Computed values

compound & symmetry & case & method & remark & result \\
\hline
Bi3 Ge3 La1 S9 Se3 & Cc, monoclinic & - & HSE06 & - & theoretical band gap 2.4 eV \\
Rb$_2$Si$_2$O$_5$ (rubidium disilicate) & P2$_1$/c, monoclinic & - & r2SCAN & - & bulk modulus 42 GPa \\
MoO3 & Cc & - & a switching path (energies and Berry phases in r2SCAN+U) & - & ideal switching field 23.4 MV/cm \\
Nb1 Ra1 Se4 Ta1 & Pm, monoclinic & - & HSE06 & - & energy of formation -1.2 eV/atom \\
B1 Be2 Li1 O4 & Pmn2$_1$, orthorhombic & - & r2SCAN & - & net moment 0.0 μB/atom \\
Rb2CuTaTe4 & Fddd & - & r2SCAN+rVV10 & - & density 5.33 g/cm³; cohesive energy 3.76 eV/atom \\
K1 O12 Sr3 Ta4 & P$\bar{6}$m2, hexagonal & - & r2SCAN & - & transmittance of daylight through a film 10 nm thick 81 %; plasmonic quality −ε1/ε2 at 633 nm 0.00; reflectance at 633 nm 13 %; contrast of the reflectance between polarisations at 633 nm 19 points; mean ε2 of the transitions between bands from 800 to 2500 nm 4.5; mean absorption of a small sphere in water from 700 to 1350 nm 8.9 μm² per μm³ \\
beta-NaFeO2-type magnesium silicon nitride (110) & - & - & r2SCAN & - & surface energy 2.1 J/m2 \\
Al2 As1 Ge1 K1 & P6$_3$mc, hexagonal & - & r2SCAN+rVV10 & - & energy of formation -0.4 eV/atom \\
Ca6Ta7N14 & R-3 & - & r2SCAN & - & width of the clear window above the lowest plasmon 0.00 eV; width of the hyperbolic range of photon energy 0.28 eV; chroma C* 16; lightness L* 52; redness a* -6; yellowness b* -15 \\
Bi9 In1 Sb2 & P$\bar{3}$m1, trigonal & - & r2SCAN+rVV10 & - & bulk modulus 52 GPa \\
Nb2S & P4/nmm & - & rev-vdW-DF2 & - & theoretical band gap 0.0 eV \\
Ge1 Ir4 La1 Sb9 Sn2 & P1, triclinic & - & r2SCAN+rVV10 & - & density 9.65 g/cm³; energy above competing phases 4 meV/atom; cohesive energy 4.67 eV/atom \\
tetragonal scheelite bismuth orthovanadate & I4$_1$/a, tetragonal & temperature: 900, bands: hse06, carriers: electrons, doping: 19 & AMSET without the carriers' screening of phonons (r2SCAN's bands fitted to HSE06's, with spin-orbit coupling) & - & Seebeck coefficient with 10¹⁹ electrons per cm³ at 900 K by AMSET -582 μV/K; peak power factor with electrons at 900 K by AMSET 4.9 μW/(cm K²); peak power factor with electrons at 900 K by AMSET along the best axis 6.0 μW/(cm K²); ratio of the best axis's peak power factor with electrons at 900 K by AMSET to the worst axis's at that doping 2.1; peak figure of merit with electrons at 900 K for an assumed lattice 0.38 \\
Cr1 O6 Sb1 Ti1 & P2/c, monoclinic & - & r2SCAN+U & - & volume 10 Å³/atom \\
Ir6 La4 O19 & I23, cubic & wavelength: 633, thickness: 10 & PBEsol & - & mean absorption of a small sphere in water from 400 to 700 nm 3.9 μm² per μm³; mean absorption of a small sphere in water from 700 to 1350 nm 14.0 μm² per μm³; mean ε2 of the transitions between bands from 800 to 2500 nm 8.2 \\
Al1 Ga3 N4 (10$\bar{1}$0) & P6$_3$mc, hexagonal & - & r2SCAN & - & ionization energy 5.9 eV \\
Be2 Si1 & Fm$\bar{3}$m, cubic & - & r2SCAN, from the Fermi surface & - & mean plasma frequency 3.18 eV \\
Gd2TiO5 & Pnma & - & r2SCAN & - & bulk modulus 142 GPa \\
Mo1 S4 W1 & P$\bar{6}$m2, hexagonal & temperature: 300 & r2SCAN+rVV10 & - & lattice thermal conductivity along c at 300 K by the Boltzmann equation in r2SCAN 1.60 W/(m K); rise in the lattice thermal conductivity in r2SCAN with dispersion forces at 300 K with one isotope of each element 24.4 % \\
Bi6 Ir1 O12 (0001) & R$\bar{3}$, rhombohedral & - & r2SCAN & perhaps lowered by a distortion & surface energy 0.4 J/m2 \\
NaZn9Ga2 & I41/amd & (100) surface & r2SCAN & - & surface energy 0.8 J/m2 \\
In2 Pd1 Te4 Zn1 (110) & I$\bar{4}$2m, tetragonal & - & r2SCAN & - & surface energy 0.3 J/m2 \\
Pb1 Sb1 Te3 & Cm, monoclinic & - & r2SCAN & - & shear modulus 13 GPa; Young's modulus 35 GPa \\
Fe2F9 & R32 & - & r2SCAN+U & the magnetic order is undecided & largest atomic moment 4.09 μB; magnetisation 0.62 T; lead of parallel spins over the best other order 0.0 meV per magnetic atom \\
ZnAl4P4S & R3m & - & HSE06 & - & theoretical least direct gap 2.23 eV; density 2.67 g/cm³ \\
Ba1 La4 O13 Si3 & P$\bar{3}$, trigonal & - & r2SCAN & - & lattice thermal conductivity in its best direction at 300 K by the Boltzmann equation in r2SCAN 1.79 W/(m K) \\
V2Mo3O14 & C2 & - & DD-r2SCANH with spin-orbit coupling & - & excess of the least direct gap over the band gap by DD-r2SCANH 0.04 eV \\
Sc1 Se2 & Pnma, orthorhombic & - & r2SCAN & - & density 4.45 g/cm³; energy above competing phases 142 meV/atom; cohesive energy 4.53 eV/atom \\
Pb1 Sr2 & P$\bar{6}$2m, hexagonal & - & r2SCAN & - & net moment 0.0 μB/atom \\
Cd1 Cs1 K1 Si1 Te4 & C2/c, monoclinic & - & HSE06 & - & volume 40 Å³/atom \\
Mg2VN2F & P63/mmc & - & r2SCAN & - & energy of formation -1.6 eV/atom \\